compound; space group; theory; unscreened plasma energy of free electrons [eV]; least unscreened plasma energy over polarisations [eV]; plasmonic quality −ε1/ε2 at 633 nm; sunlight absorbed by an opaque piece [%]; daylight through a 10 nm film [%]; width of hyperbolic range [eV]
trigonal Pd2Pt4Cu3; P3m1, trigonal; DFT (r2SCAN); 6.76; 4.11; 0.79; 26; 25; 0.00